- Mo(OH)Cl4 adsorbed on Si-terminated hexagonal MoSi2(10-11): rev-vdW-DF2 (remark: the surface itself rearranges) nearest-neighbour Mo_ads–Si_surf distance 2.56 Å, nearest-neighbor distance from adsorbate Mo to surface Mo 3.12 Å, nearest-neighbour Cl_ads–Si_surf distance 2.20 Å, nearest-neighbour Cl_ads–Mo_surf distance 2.49 Å, nearest-neighbour O_ads–Si_surf distance 1.74 Å, longest intra-adsorbate Mo-Cl bond length 2.55 Å